Computed values

formula & case & theory & remark & result \\
\hline
thermal MoBr4/SiCl4/H2 ALD process for MoSi2 on the Si-terminated (10-11) face of hexagonal MoSi2 & doses: 10 Pa for 2 s then 100 Pa for 10 s then 100 Pa for 10 s, with 5 s purges & a mean-field microkinetic model on rev-vdW-DF2 (worse than guessing on published processes) & this model missed its lab check; growth from the precursor alone may be false; some by-products' volatility is assumed; saturation is unsure, as dense layers rebuild the surface; no growth of MoSi2, with solid MoBr2 favoured; that may be false, as this functional puts deposition too far uphill & net areal density of Mo atoms added per cycle at 100 °C 0.00 atoms/nm²; net areal density of Si atoms added per cycle at 100 °C 0.00 atoms/nm² \\
thermal ALD of Mo2N on Mo/N-terminated β-Mo2N(001) from MoOCl4, then H2, then NH3 & doses: 10 Pa for 2 s then 100 Pa for 10 s then 100 Pa for 10 s, with 5 s purges & a mean-field microkinetic model on r²SCAN+rVV10//rev-vdW-DF2 (worse than guessing on published processes) & this model missed its lab check; the model lacks some of a nitride's states, so a lack of growth may be false; saturation is unsure, as dense layers rebuild the surface; no growth of Mo2N; that may be false, as this functional puts deposition too far uphill & net areal density of Mo atoms added per cycle at 200 °C 0.00 atoms/nm²; net areal density of N atoms added per cycle at 200 °C 0.00 atoms/nm²; net areal density of Mo atoms added per cycle at 300 °C 0.00 atoms/nm²; net areal density of N atoms added per cycle at 300 °C 0.00 atoms/nm²; net areal density of Mo atoms added per cycle at 400 °C 0.00 atoms/nm²; net areal density of N atoms added per cycle at 400 °C 0.00 atoms/nm² \\
three-pulse thermal ALD process for Mo5Si3 with MoBr4 first, SiH4 second and H2 third on Si-terminated Mo5Si3(110) & doses: 10 Pa for 2 s then 100 Pa for 10 s then 100 Pa for 10 s, with 5 s purges & a mean-field microkinetic model on r²SCAN+rVV10//rev-vdW-DF2 (worse than guessing on published processes) & this model missed its lab check; growth from the precursor alone may be false; some by-products' volatility is assumed; no growth of Mo5Si3; that may be false, as this functional puts deposition too far uphill & net areal density of Mo atoms added per cycle at 100 °C 0.00 atoms/nm²; net areal density of Si atoms added per cycle at 100 °C 0.00 atoms/nm²; net areal density of Mo atoms added per cycle at 200 °C 0.00 atoms/nm²; net areal density of Si atoms added per cycle at 200 °C 0.00 atoms/nm²; net areal density of Mo atoms added per cycle at 300 °C 0.00 atoms/nm²; net areal density of Si atoms added per cycle at 300 °C 0.00 atoms/nm² \\